Simulation summary

compound  space group  theory  G [GPa]  Young's modulus [GPa]
cubic Y3AlO  Pm-3m  r2SCAN meta-GGA  54  136
Ruddlesden-Popper Sr2TiO4  I4/mmm  r2SCAN meta-GGA  82  207
Ba3Ga2O6  I4/mmm  r2SCAN meta-GGA  49  128
TlBrF  P4/mbm  r2SCAN meta-GGA  12  31
trigonal ZrSnSe4  P-3m1  r2SCAN meta-GGA  16  40
orthorhombic silver potassium carbonate (KAgCO3)  Ibca  r²SCAN+rVV10  19  50
YVO3  Pnma  r²SCAN+U  94  243
VGe2  P6222  r2SCAN meta-GGA  114  271